DFT results

1. wurtzite AlN in P63mc, Ca on Al's site next to Zn on Al's site, in its lowest form at each charge: r2SCAN (remark: the spin is unsure; not checked against measurements) lowest principal value of the elastic dipole (positive if it expands the crystal) (charge +1, Fermi level at the valence band top) 18.2 eV, middle principal value of the elastic dipole (positive if it expands the crystal) (charge +1, Fermi level at the valence band top) 20.1 eV, highest principal value of the elastic dipole (positive if it expands the crystal) (charge +1, Fermi level at the valence band top) 22.0 eV
2. low quartz (silica), (C_Si–Sn_Si) defect complex, most stable configuration of each charge state: HSE06 (remark: the supercell may bias an open shell's anisotropy; not checked against measurements) lowest principal value of the elastic dipole (positive if it expands the crystal) (charge +1, Fermi level at the valence band top) -7.6 eV, middle principal value of the elastic dipole (positive if it expands the crystal) (charge +1, Fermi level at the valence band top) 0.1 eV, highest principal value of the elastic dipole (positive if it expands the crystal) (charge +1, Fermi level at the valence band top) 6.4 eV
3. monoclinic gallium(III) oxide, (Be_Ga–Ge_Ga) defect complex, most stable configuration of each charge state: r2SCAN (remark: the supercell may bias an open shell's anisotropy; not checked against measurements) lowest principal value of the elastic dipole (positive if it expands the crystal) (charge +1, Fermi level at the valence band top) -11.2 eV, middle principal value of the elastic dipole (positive if it expands the crystal) (charge +1, Fermi level at the valence band top) -10.2 eV, highest principal value of the elastic dipole (positive if it expands the crystal) (charge +1, Fermi level at the valence band top) -7.1 eV
4. zinc-blende indium phosphide, Rh_In defect, most stable configuration of each charge state: r2SCAN (remark: the spin is unsure) lowest principal value of the elastic dipole (positive if it expands the crystal) (charge 0) -10.0 eV, middle principal value of the elastic dipole (positive if it expands the crystal) (charge 0) -5.4 eV, highest principal value of the elastic dipole (positive if it expands the crystal) (charge 0) -5.4 eV